With r2SCAN, harmonic, we obtain for Rb2Mg2S3 (space group C2/m) a lowest optical phonon frequency ω_opt(Γ) in r2SCAN (< 0 if imaginary) of 46 cm^-1, a highest Γ-point phonon frequency without LO-TO splitting (r2SCAN) of 416 cm^-1, a DFT (r2SCAN) frequency of the lowest-lying period-doubling lattice mode (imaginary taken as negative) of 31 cm^-1, a r2SCAN most negative phonon frequency (0 if no imaginary modes) of 0 cm^-1, a highest r2SCAN phonon frequency of 465 cm^-1 and a mode-averaged phonon frequency ω_avg from the r2SCAN meta-GGA of 182 cm^-1. With r²SCAN, we obtain for La5 Ru2 (space group C2/c) a density ρ of 7.06 g/cm3, a formation energy with respect to competing phases of 6 meV atom⁻¹, an atomization energy per atom of 4.89 eV/atom and a N(EF) of 0.95 per eV per atom. As measured, Ag2O (Pn-3m) has a cohesive energy of 849.32 kJ/mol (enthalpy of atomisation at 298.15 K). As measured, Ag2O (cubic, Pn-3m) has a density of 7.22 g/cm³ (298 K). Calculations on cubic Ag2O (space group Pn-3m) (spin-restricted) with r²SCAN yield a density ρ of 7.15 g/cm3 and an atomization energy per atom of 3.01 eV/atom. Calculations on the (103) surface of Al2 Ir3 Ta1 (space group P4/mmm) with the study of adsorption in HSE06 (starting from r2SCAN's structures) yield a hydrogen adsorption energy calculated with the HSE06 hybrid functional of -0.95 eV, a sulfur adsorption energy calculated with the HSE06 hybrid functional of -3.006 eV and an E_ads(H) − E_ads(S) (HSE06) of 2.05 eV.